Cu (space group Fm-3m, cubic), self-supporting film (orientation (110), thickness 1.14 nm), 9 atomic layers, 300 K, current along [001] by PBEsol on rescaled r2SCAN geometries (remark: not checked against measurements) → ballistic conductance per unit width 14.2 G₀/nm, ballistic conductance per unit area 0.969 ×10¹⁵ S/m², Sharvin conductance per unit area relative to the bulk value 0.867, fraction of bulk conductivity at the same constant scattering time 0.782
molybdenum phosphide (MoP) (space group P-6m2, hexagonal), self-supporting film (orientation (10-10), thickness 0.56 nm), 4 atomic layers, unlike faces with the top one P-terminated, 300 K, current along [0001] by RPBE on rescaled r2SCAN geometries (remark: not checked against measurements) → ballistic conductance per unit width 4.27 G₀/nm, ballistic conductance per unit area 0.586 ×10¹⁵ S/m², Sharvin conductance per unit area relative to the bulk value 0.796, fraction of bulk conductivity at the same constant scattering time 0.500
W (space group Im-3m, cubic), self-supporting film (orientation (111), thickness 0.46 nm), 5 atomic layers, 300 K, current along [1-21] by PBEsol on rescaled r2SCAN geometries (remark: not checked against measurements; very sensitive to the Fermi level) → ballistic conductance per unit width 1.76 G₀/nm, ballistic conductance per unit area 0.300 ×10¹⁵ S/m², Sharvin conductance per unit area relative to the bulk value 0.318, fraction of bulk conductivity at the same constant scattering time 0.114
cobalt silicide (CoSi2) (space group Fm-3m, cubic), self-supporting film (orientation (100), thickness 1.24 nm), 9 atomic layers, both faces Si-terminated, 300 K, current along [001] by PBEsol on rescaled r2SCAN geometries (remark: not checked against measurements) → ballistic conductance per width G/W at -0.2 eV relative to the Fermi level 15.2 G₀/nm, ballistic conductance per width G/W at -0.1 eV relative to the Fermi level 15.2 G₀/nm, ballistic conductance per width G/W at +0.1 eV relative to the Fermi level 13.8 G₀/nm, ballistic conductance per width G/W at +0.2 eV relative to the Fermi level 12.9 G₀/nm
Pt (space group Fm-3m, cubic), self-supporting film (orientation (111), thickness 1.13 nm), 5 atomic layers, 300 K, current along [10-1] by r2SCAN on rescaled PBEsol geometries (remark: not checked against measurements) → ballistic conductance per width G/W at -0.2 eV relative to the Fermi level 26.4 G₀/nm, ballistic conductance per width G/W at -0.1 eV relative to the Fermi level 28.2 G₀/nm, ballistic conductance per width G/W at +0.1 eV relative to the Fermi level 22.9 G₀/nm, ballistic conductance per width G/W at +0.2 eV relative to the Fermi level 19.7 G₀/nm
WC (space group P-6m2), free-standing 1.75 nm thick (11-20) film, 12 atomic layers, 300 K, current along [1-100] by PBEsol + non-self-consistent spin-orbit coupling on rescaled r2SCAN geometries (remark: not checked against measurements; functionals differ widely on its moments) → ballistic conductance per width G/W at -0.2 eV relative to the Fermi level 6.30 G₀/nm, ballistic conductance per width G/W at -0.1 eV relative to the Fermi level 5.96 G₀/nm, ballistic conductance per width G/W at +0.1 eV relative to the Fermi level 6.47 G₀/nm, ballistic conductance per width G/W at +0.2 eV relative to the Fermi level 6.60 G₀/nm
Rh (space group Fm-3m, cubic), self-supporting film (orientation (100), thickness 1.14 nm), 6 atomic layers, with 6.9 O atoms/nm² adsorbed in an ordered layer on the top face, 300 K, current along [011] by RPBE on rescaled r2SCAN geometries (remark: not checked against measurements) → ballistic conductance per unit width 19.0 G₀/nm, ballistic conductance per unit area 1.27 ×10¹⁵ S/m², Sharvin conductance per unit area relative to the bulk value 0.564, fraction of bulk conductivity at the same constant scattering time 0.357, ballistic conductance normalised by that of the bare film for the same transport direction 0.708
Ta (space group Im-3m, cubic), self-supporting film (orientation (100), thickness 1.82 nm), 11 atomic layers, 300 K, current along [011] by PBEsol + non-self-consistent spin-orbit coupling on rescaled r2SCAN geometries (remark: not checked against measurements) → ballistic conductance per width G/W at -0.2 eV relative to the Fermi level 31.2 G₀/nm, ballistic conductance per width G/W at -0.1 eV relative to the Fermi level 31.0 G₀/nm, ballistic conductance per width G/W at +0.1 eV relative to the Fermi level 22.9 G₀/nm, ballistic conductance per width G/W at +0.2 eV relative to the Fermi level 21.2 G₀/nm
Ru (space group P63/mmc, hexagonal), self-supporting film (orientation (0001), thickness 0.64 nm), 3 atomic layers, with 7.9 Cl atoms/nm² adsorbed in an ordered layer on the top face, 300 K, current along [11-20] by RPBE on rescaled r2SCAN geometries (remark: not checked against measurements; the adsorbed atoms are so close that they probably repel and overlap) → ballistic conductance per unit width 11.7 G₀/nm, ballistic conductance per unit area 1.41 ×10¹⁵ S/m², Sharvin conductance per unit area relative to the bulk value 0.979, fraction of bulk conductivity at the same constant scattering time 0.809, ballistic conductance normalised by that of the bare film for the same transport direction 0.874
Os (space group P63/mmc, hexagonal), self-supporting film (orientation (0001), thickness 0.43 nm), 2 atomic layers, 300 K, current along [11-20] by PBEsol + non-self-consistent spin-orbit coupling on rescaled r2SCAN geometries (remark: not checked against measurements) → ballistic conductance per width G/W at -0.2 eV relative to the Fermi level 7.61 G₀/nm, ballistic conductance per width G/W at -0.1 eV relative to the Fermi level 8.09 G₀/nm, ballistic conductance per width G/W at +0.1 eV relative to the Fermi level 9.74 G₀/nm, ballistic conductance per width G/W at +0.2 eV relative to the Fermi level 10.4 G₀/nm
Nb (space group Im-3m, cubic), self-supporting film (orientation (110), thickness 1.17 nm), 5 atomic layers, 300 K, current along [1-1-1] by PBEsol on rescaled r2SCAN geometries (remark: not checked against measurements) → ballistic conductance per width G/W at -0.2 eV relative to the Fermi level 23.6 G₀/nm, ballistic conductance per width G/W at -0.1 eV relative to the Fermi level 22.7 G₀/nm, ballistic conductance per width G/W at +0.1 eV relative to the Fermi level 19.5 G₀/nm, ballistic conductance per width G/W at +0.2 eV relative to the Fermi level 19.1 G₀/nm
Ru-Al compound RuAl (space group Pm-3m, cubic), self-supporting film (orientation (110), thickness 2.32 nm), 11 atomic layers, 300 K, current along [1-10] by PBEsol + non-self-consistent spin-orbit coupling on rescaled r2SCAN geometries (remark: not checked against measurements; functionals differ widely on its moments) → ballistic conductance per width G/W at -0.2 eV relative to the Fermi level 27.8 G₀/nm, ballistic conductance per width G/W at -0.1 eV relative to the Fermi level 26.8 G₀/nm, ballistic conductance per width G/W at +0.1 eV relative to the Fermi level 23.9 G₀/nm, ballistic conductance per width G/W at +0.2 eV relative to the Fermi level 21.6 G₀/nm
molybdenum silicide (MoSi2) (space group I4/mmm, tetragonal), self-supporting film (orientation (110), thickness 1.13 nm), 5 atomic layers, with 5.6 O atoms/nm² adsorbed in an ordered layer on the top face, 300 K, current along [1-1-1] by PBEsol on rescaled r2SCAN geometries (remark: not checked against measurements) → ballistic conductance per width G/W at -0.2 eV relative to the Fermi level 4.16 G₀/nm, ballistic conductance per width G/W at -0.1 eV relative to the Fermi level 3.27 G₀/nm, ballistic conductance per width G/W at +0.1 eV relative to the Fermi level 5.65 G₀/nm, ballistic conductance per width G/W at +0.2 eV relative to the Fermi level 6.13 G₀/nm
niobium arsenide (NbAs) (space group I41md, tetragonal), self-supporting film (orientation (001), thickness 1.18 nm), 8 atomic layers, unlike faces with the top one Nb-terminated, with 8.3 H atoms/nm² adsorbed in an ordered layer on the top face, 300 K, current along the more conductive in-plane <100> axis by DFT (r2SCAN) (remark: not checked against measurements; magnetic here, unlike the bulk, perhaps spuriously; functionals differ widely on its moments) → ballistic conductance per width G/W at -0.2 eV relative to the Fermi level 6.95 G₀/nm, ballistic conductance per width G/W at -0.1 eV relative to the Fermi level 6.44 G₀/nm, ballistic conductance per width G/W at +0.1 eV relative to the Fermi level 4.55 G₀/nm, ballistic conductance per width G/W at +0.2 eV relative to the Fermi level 4.53 G₀/nm
cobalt silicide (CoSi) (space group P213, cubic), self-supporting film (orientation (100), thickness 0.66 nm), 12 atomic layers, both faces Co/Si-terminated and cut 0.87 Å above the next Co/Si layer, 300 K, current along the more conductive in-plane <100> axis by DFT (r2SCAN) (remark: not checked against measurements; magnetic here, unlike the bulk, perhaps spuriously; functionals differ widely on its moments) → ballistic conductance per unit width 3.45 G₀/nm, ballistic conductance per unit area 0.407 ×10¹⁵ S/m², Sharvin conductance per unit area relative to the bulk value 6.19, fraction of bulk conductivity at the same constant scattering time 10.6, relative contribution of the majority spin channel to the total ballistic conductance 58 %
titanium silicide (TiSi2) (space group Fddd, orthorhombic), self-supporting film (orientation (001), thickness 1.7 nm), with a the shortest axis and c the longest, 8 atomic layers, with 5.1 H atoms/nm² adsorbed in an ordered layer on the top face, 300 K, current along [1-10] by PBEsol on rescaled r2SCAN geometries (remark: not checked against measurements) → ballistic conductance per unit width 9.47 G₀/nm, ballistic conductance per unit area 0.432 ×10¹⁵ S/m², Sharvin conductance per unit area relative to the bulk value 0.692, fraction of bulk conductivity at the same constant scattering time 0.434, ballistic conductance normalised by that of the bare film for the same transport direction 0.926